DFT results

* cubic CdO [Pm-3n, cubic]: N12 E_f -0.91 eV/atom; vs measured: CdO (monteponite, Fm-3m): formation enthalpy -61.7 kcal/mol (298 K)
* TaTi5In2 [I4/mmm]: HSE E_f -0.13 eV/atom
* orthorhombic MoW2Ta3 [Cmmm, orthorhombic]: rev-vdW-DF2 (remark: doubtful: it includes the strain energy of another functional's geometry) E_f -0.13 eV/atom
* VGe2 [P6222]: r2SCAN+rVV10 E_f -0.17 eV/atom
* rhombohedral AuLiH2 [R-3m, rhombohedral]: rev-vdW-DF2 (remark: doubtful: it includes the strain energy of another functional's geometry) E_f -0.25 eV/atom
* Cu2MoBr6 [R-3]: TM (remark: doubtful: it includes the strain energy of another functional's geometry) E_f -0.53 eV/atom
* rhombohedral Pd3CoLa8 [R-3m, rhombohedral]: GGA-PBEsol E_f -0.32 eV/atom
* orthorhombic ZnCuCsSe2 [Cmme, orthorhombic]: r²SCAN E_f -0.86 eV/atom